Computed values

We ran PBEsol on Ge₃Si₂C (I4̄m2, #119) (-0.5% biaxial strain in the (001) plane) and found that its volume is 17.8 Å³/atom. We ran PET-OMat-S (machine-learned potential) on Cu₅AgSi (P4/mmm, #123) and found that its bulk modulus K is 123 GPa. We ran r2SCAN on Hf₂NbSi (P4/mmm, #123) and found that its E_form is -0.36 eV/atom. When TiMoSSe3 (P3m1) (+0.8% biaxial strain in the (0001) plane) is calculated with GFN1-xTB (tight binding) (remark: doubtful: it relaxed to a cell whose proportions differ from the given one's by over 8%), the theoretical energy gap is 0.00 eV. We ran HSE06 on Ni₂Ge₃O₈ (C2/m, #12) (remark: doubtful: two programs disagree under PBEsol) and found that its theoretical energy gap is 4.05 eV. When GeSi₄C₅ (I4̄, #82) is calculated with r2SCAN, the E_form is -0.22 eV/atom. We ran PBEsol on CdGeN2 (I-42d) and found that its E_form is -0.09 eV/atom. We ran r2SCAN on GdVO4 (I41/amd) and found that its E_form is -3.25 eV/atom. When B₇N₄P₃ (I4̄m2, #119) is calculated with PBEsol (remark: without LO-TO splitting), the highest Γ-point phonon frequency is 1057 cm^-1. We ran HLE17 on Au₃NbSeTe₃ (R3m, #160) and found that its hole effective mass (harmonic mean over directions) is 0.418 m_e. We ran PBEsol on MgCaO₂ (Pmmn, #59) and found that its elastic Debye temperature θ_D is 740.3 K. When Ti₃IrCo₂ (P4/mmm, #123) is calculated with PBEsol, the S-wave velocity of the polycrystalline material is 2.531 km/s and the elastic Debye temperature θ_D is 357.9 K. When K₂Ag₂ThS₄ (C2/m, #12) is calculated with PBEsol, the G_H is 18.29 GPa, the E_Hill is 47.30 GPa, the ν_H is 0.293, the v_L (polycrystal) is 3.543 km/s and the S-wave velocity of the polycrystalline material is 1.917 km/s. When ZnPb₃Te₄ (P4̄3m, #215) is calculated with TM, the theoretical energy gap is 0.00 eV. When Cd₄HgSTe₄ (R3m, #160) is calculated with TPSS (remark: doubtful: it includes the strain energy of another functional's geometry), the E_form is -0.36 eV/atom. When SiGe (R-3m) (+1% biaxial strain in the (11-20) plane) is calculated with GFN1-xTB (tight binding), the elastic strain energy is 2.170 meV atom⁻¹ and the ⟨σ_∥⟩ (tension positive) is 1.492 GPa. We ran PBEsol on CaMg5Se6 (C2/m) and found that its volume is 21.1 Å³/atom. When MgHgTe₂ (R3m, #160) (on the lattice of MgCdTe2) is calculated with HSE06, the theoretical smallest direct gap is 1.003 eV. We ran Stillinger-Weber (force field) on Cd₄Zn₂Se₂TeS₃ (P1, #1) and found that its bulk modulus K is 62 GPa. When Ga₂B₄As₃Sb₃ (P3m1, #156) (+2% biaxial strain in the (0001) plane) is calculated with PBEsol (remark: without LO-TO splitting), the highest Γ-point phonon frequency is 638 cm^-1. We ran PBEsol on W₂V₂CN₃ (Pm, #6) and found that its E_form is -0.56 eV/atom. When WTa₂S₅Te (P3m1, #156) is calculated with r²SCAN+D3(BJ), the E_form is -0.98 eV/atom. When LaMg₆Al₂ (P4/mmm, #123) is calculated with PBEsol, the minimum optical phonon frequency ω_min at the Γ point (imaginary modes negative) is 94.12 cm^-1, the ρ_ph(300 K) in the ab plane is 13.51 micro-ohm cm, the c-axis electron-phonon resistivity at 300 K is 14.72 micro-ohm cm, the λ is 0.261 and the electronic mean free path at T = 300 K is 13.76 nm. When Ga6N5P (P31m) is calculated with PBEsol, the CBM effective mass is 0.15 m_e.